Simulation summary

Compound & System & Theory & Remark & Ga Bader charge [e] & net Bader charge of all ligands [e] & Δz of the Ga atom (positive outward) [Å] & Shortest Ga–surface bond length [Å] & Number of remaining Ga–surface bonds \\
\hline
non-crystalline GaF3 & top Ga atom (originally bonded to 5 F) carrying 1 hfac (the surface has 1 F fewer), lateral cell area of 1.39 nm² & r2SCAN+rVV10 & one site of one small amorphous model & 2.17 & -0.63 & 0.15 & 1.87 & 4 \\
bare (010) surface of β-Ga2O3 & top Ga atom (originally bonded to 3 O) carrying 1 SCH3 (the surface has 1 H on its O atoms), lateral cell area of 1.37 nm² & r2SCAN+rVV10 & the surface is metastable, as it has a lower form & 1.81 & -0.34 & 0.37 & 1.78 & 3 \\